alpha-Al2O3, defect pair of a carbon dopant on an oxygen site and a nitrogen dopant on an oxygen site (CO–NO), charge 0, spin 1/2, about C1 symmetry, nucleus: Al with 5 O at 1.84 to 2.01 Å and 1 N at 1.92 Å, 2.81 Å from the atom with the most spin by HSE06 (remark: the isotropic part lacks core polarization) → aluminum-27 A-tensor principal value closest to zero 58.3 MHz, aluminum-27 A-tensor principal value ranked second by magnitude 59.1 MHz, largest-magnitude principal value of the ²⁷Al hyperfine tensor 70.3 MHz
wurtzite AlN (space group P63mc), vacancy of Al next to a vacancy of N, charge +3, spin 3/2, about Cs symmetry, nucleus: Al with 4 N at 1.87 to 1.88 Å, 1.88 Å from the atom with the most spin by HSE06 (remark: a state with opposed spins is lower; the ground state is unsure; the isotropic part lacks core polarization) → aluminum-27 A-tensor principal value closest to zero -9.56 MHz, aluminum-27 A-tensor principal value ranked second by magnitude -10.8 MHz, largest-magnitude principal value of the ²⁷Al hyperfine tensor -10.9 MHz